| Compound | Functional | Remark | n-type barrier height [eV] | p-type barrier height [eV] |
|---|---|---|---|---|
| ErGa<sub>2</sub>/β-Ga<sub>2</sub>O<sub>3</sub> (001) interface | r²SCAN with HSE06 band edges | this method failed its lab check; 4f levels left out | -0.12 | 4.30 |
| P42/mnm MoO2(101) on C2/c CaAl4O7(110) | r²SCAN+rVV10 with HSE06 band edges | this method failed a lab check: a barrier's change between two metals on one substrate | 2.25 | 3.63 |